Simulation summary

Task: estimate the r²SCAN result for the (11-23) surface of La2In [P-6m2].
Answer: E_vac − E_F 3.0 eV